First-principles data

compound  system  functional  remark  O 1s binding energy shift in the initial-state approximation, relative to the O mean in the pristine film [eV]  defect-induced initial-state shift in the O 1s binding energy of the same atom [eV]
a-InGaZnO₄ at a low density of 4.75 g/cm³  O atom (bonded to 3 In and 1 Zn; 3.77 Å from the defect) at interstitial H (charge -1; as H on metal; nearest metals In at 1.9 Å, In at 2.1 Å, In at 2.8 Å, In at 2.8 Å and Zn at 2.9 Å)  DFT-r2SCAN  not checked against measurements; a learned potential made the glass; the structure isn't a minimum in HSE06; usually not the lowest form at this charge; without the cell's charged background, about 0.2 eV higher per unit of positive charge; with the core hole its sign may differ  0.32  -0.28
amorphous In-Ga-Zn oxide (In:Ga:Zn = 3:1:2)  O atom (bonded to 3 In and 1 Zn; 3.71 Å from the defect) at an O vacancy (charge +2; the missing O was bonded to 3 In and 1 Zn; nearest metals Zn at 1.9 Å, In at 1.9 Å, In at 2.6 Å, In at 2.9 Å and In at 3.0 Å)  DFT-r2SCAN  not checked against measurements; a learned potential made the glass; without the cell's charged background, about 0.2 eV higher per unit of positive charge; with the core hole its sign may differ  0.43  -0.06
amorphous oxide with a metal composition of In:Ga:Zn = 5:1:6  O atom (bonded to 2 In and 2 Zn; 3.73 Å from the defect) at interstitial H (charge +1; as a hydroxyl; nearest metals Zn at 2.3 Å, In at 2.4 Å, In at 2.5 Å, Zn at 2.6 Å and In at 3.0 Å)  DFT-r2SCAN  not checked against measurements; a learned potential made the glass; without the cell's charged background, about 0.2 eV higher per unit of positive charge; with the core hole its sign may differ  0.19  0.14
amorphous oxide of In and Ga in the atomic ratio 2:1  O atom (bonded to 4 In; 2.66 Å from the defect) at interstitial H (charge -1; as a hydroxyl; nearest metals In at 2.4 Å, In at 2.6 Å, In at 2.7 Å, In at 2.8 Å and Ga at 3.1 Å)  DFT-r2SCAN  not checked against measurements; a learned potential made the glass; metals trap two of the electrons, and in HSE06 such forms are almost never as stable as charge +1; without the cell's charged background, about 0.2 eV higher per unit of positive charge; with the core hole its sign may differ  0.23  0.27